Simulation summary

The reaction Si-O + HBr → Si-Br + H-O of one molecule with one Si-O bond in amorphous silicon oxycarbide with 9% C and no H (modelled as Si42C10O64) (at one 1.66 Å bond picked as typical, with the attacked Si bonded to 3 O and 1 C, and the leaving O to 2 Si at an angle of 129° to the bond) was studied in PBE0-D3(BJ) on r²SCAN+rVV10 geometries (remark: barely checked against measurements; the glass is a bond-switching model; probably about 0.2 eV too low, to judge by coupled cluster on molecules; the attacked bond doesn't fully break), where its energy of the transition state with respect to the separated reactants (free molecule and glass) equals 1.63 eV and its reaction barrier measured from the molecule's most stable state beside the bond equals 2.07 eV.
Within r²SCAN+rVV10, the reaction La-O-H* + Zr(NMe2)4 → La-O-Zr(NMe2)3* + HNMe2 (next cycle's ligand exchange; following O-H* + LaCp3 → O-La(C5H5)2* + CpH and then O-La(C5H5)2* + H2O → O-La(C5H5)(OH)* + CpH and then O-La(C5H5)(OH)* + H2O → O-La(OH)2* + CpH; the grafted La is bonded to two O and two OH of the surface) on α-cristobalite SiO$_2$(101) surface with 4.9 single silanol groups/nm² (periodic cell with a 1.63 nm² cross section) (remark: this method missed its lab check on barriers; a barrierless path may exist; a lower path may exist; the starting surface has a lower form) is found to have a saddle-point energy relative to the reactant asymptote of -1.79 eV, a reverse activation barrier E$_a$,r with respect to the adsorbed products of 1.18 eV and an effective activation barrier E$_{eff}$ (maximum height of any state above any preceding state, desorption included) of 1.12 eV.
Within r²SCAN+rVV10, the reaction Si-O + HBr → Si-Br + H-O of one molecule with one Si-O bond in Si$_{36}$O$_{75}$H$_6$ model of amorphous SiO$_2$ with a 1:6 OH-to-Si ratio (local geometry of one site selected for a low transition state: Si–O 1.63 Å, Si–O–Si 136°, 4 O nearest neighbours at the attacked Si, 2 Si at the leaving O) (remark: barely checked against measurements; the glass is a bond-switching model; probably about 0.2 eV too low, to judge by coupled cluster on molecules) is found to have an energy of the transition state with respect to the separated reactants (free molecule and glass) of 0.67 eV and a reaction barrier measured from the molecule's most stable state beside the bond of 0.92 eV.
Within HSE06-D3(BJ)//r²SCAN+rVV10 with a CCSD(T) cluster correction, the etch step (*N)2(*NH)SiF + Cl(g) → (*N)2SiClF + *NH• (Cl• breaking the Si-N back bond (to *NH), from the Si side) on β-Si3N4(0001) with 6.0 F and 6.0 NH per nm² (1.50 nm² cell) (remark: this method missed its lab check on barriers; a higher saddle may lie on the way; a lower path may exist; any barrier to the etchant's arrival is left out; semilocal DFT tends to lower or remove radicals' barriers; the saddle covers only a later part of the step; the saddle may be that of another motion; without the halogen atom's spin-orbit coupling) is found to have a saddle-point energy relative to the separated reactants of 4.41 eV.
The reaction Se-Se + HCl → Se-Cl + H-Se of one molecule with one Se-Se bond in a-GeSe$_2$ (arithmetic mean across 3 typical bonds) was studied in r²SCAN+rVV10 (remark: barely checked against measurements; a learned potential made the glass; probably about 0.2 eV too low, to judge by coupled cluster on molecules; many such bonds gave no path; at some sites the attacked bond doesn't fully break; at some sites the gap nearly closes, so one determinant may be unreliable), where its energy of the transition state with respect to the separated reactants (free molecule and glass) equals 1.40 eV and its reaction barrier measured from the molecule's most stable state beside the bond equals 1.79 eV.
Within r²SCAN+rVV10, the reaction Si-C + HCl → Si-Cl + H-C of one molecule with one Si-C bond in amorphous SiC:H with a hydrogen content of 42 at.% (simulation cell Si$_{40}$C$_{44}$H$_{60}$) (arithmetic mean across 3 typical bonds) (remark: barely checked against measurements; the glass is a bond-switching model; probably about 0.2 eV too low, to judge by coupled cluster on molecules; many such bonds gave no path; at some sites a higher saddle may lie on the way) is found to have an energy of the transition state with respect to the separated reactants (free molecule and glass) of 2.59 eV and a reaction barrier measured from the molecule's most stable state beside the bond of 1.68 eV.
The reaction Si-O + HBr → Si-Br + H-O of one molecule with one Si-O bond in amorphous SiOCN with 11 at.% H (Si$_{40}$O$_{40}$N$_{18}$C$_{10}$H$_{14}$ model) (attack on one representative Si center with 2 O, 1 N and 1 C neighbors, breaking its 1.61 Å bond to the O that bridges 2 Si at 152°) was studied in r²SCAN+rVV10 (remark: barely checked against measurements; the glass is a bond-switching model; probably about 0.2 eV too low, to judge by coupled cluster on molecules; the attacked bond doesn't fully break), where its energy of the transition state with respect to the separated reactants (free molecule and glass) equals 1.80 eV and its reaction barrier measured from the molecule's most stable state beside the bond equals 2.32 eV.
Within HSE06-D3(BJ)//r²SCAN+rVV10, the etch step (*Si)2SiBr2 + Br(g) → (*Si)SiBr3 + *Si• (Br• breaking the Si-Si back bond; once the site has reacted with 1 HBr) on Si(100) 2×1 with both atoms of every dimer bearing one H (lateral cell area of 1.18 nm²) (remark: this method missed its lab check on barriers; a barrierless path may exist; a structure isn't fully relaxed; its electronic state is in doubt; semilocal DFT tends to lower or remove radicals' barriers; the path was followed in a higher electronic state; without the halogen atom's spin-orbit coupling) is found to have a saddle-point energy relative to the separated reactants of -0.91 eV.
Within PBE0-D3(BJ) on r²SCAN+rVV10 geometries, the reaction Si-O + H2S → Si-SH + H-O of one molecule with one Si-O bond in Si$_{22}$C$_{22}$O$_{33}$H$_{66}$ supercell representing low-k OSG (SiCOH) with one terminal methyl per Si (for one representative 1.63 Å Si–O bond, attacked Si coordinated by 3 O and 1 C, leaving O by 2 Si, Si–O–Si angle 133°) (remark: barely checked against measurements; the glass is a bond-switching model; probably about 0.2 eV too low, to judge by coupled cluster on molecules) is found to have an energy of the transition state with respect to the separated reactants (free molecule and glass) of 1.70 eV and a reaction barrier measured from the molecule's most stable state beside the bond of 1.71 eV.